Rb3IrO4 (space group I4/mmm, No. 139) by r2SCAN meta-GGA → in-plane electron effective mass m*ab 1.9 m_0, c-axis electron effective mass 3.2 m_0
C15H18Cl2S2 (space group C2/c, No. 15) by r2SCAN+rVV10 → electron effective mass along a direction 7° from [001] 3.3 m_0, CB effective mass me* at 7° from the a* direction 8.0 m_0, effective electron mass in the b direction 14 m_0
LaSmCr2O8 (space group I-4m2) by r2SCAN+U → in-plane electron effective mass m*ab 36 m_0, c-axis electron effective mass 1.5 m_0
Pb3ZrTi2O9 (space group Pmm2, No. 25) by r2SCAN meta-GGA → a-axis electron effective mass 0.88 m_0, effective electron mass in the b direction 1.0 m_0
gold cyanide (space group P6mm, No. 183) by r2SCAN+rVV10 → in-plane electron effective mass m*ab 0.20 m_0, c-axis electron effective mass 0.21 m_0
NaMnPaS4 (space group Imma, No. 74) by r2SCAN meta-GGA → effective electron mass in the b direction 3.6 m_0, a-axis electron effective mass 29 m_0
CsAlP2Se3S4 (space group C2, No. 5) by r2SCAN+rVV10 → effective electron mass at 8° to the [101] direction 0.33 m_0, effective electron mass in the b direction 2.8 m_0, effective electron mass at 22° to the [10−1] direction 3.7 m_0
CeS3 (space group P21/m, No. 11) by r2SCAN+rVV10 → effective electron mass in the b direction 8.6 m_0, a-axis electron effective mass 21 m_0
Rb2ZnSe2 (space group Ibam, No. 72) by r2SCAN+rVV10 → c-axis electron effective mass 0.24 m_0, a-axis electron effective mass 0.26 m_0, effective electron mass in the b direction 0.27 m_0
CaVP2O7 (space group P21/c, No. 14) by r2SCAN+U → effective electron mass at 9° to the [101] direction 0.48 m_0, effective electron mass in the b direction 0.54 m_0, effective electron mass at 5° to the [10−1] direction 0.58 m_0
RbSnI2Br (space group P21/m) by r2SCAN+rVV10 → electron effective mass at 2° from the a axis 0.21 m_0, effective electron mass in the b direction 1.4 m_0, electron effective mass me* at 2° from the (001) normal 4.2 m_0
C24H34N2O2Si2 (space group P-1) by r2SCAN+rVV10 → me* at 7° from b 2.2 m_0, electron effective mass at 14° from the a axis 6.9 m_0, electron effective mass me* at 2° from the (001) normal 22 m_0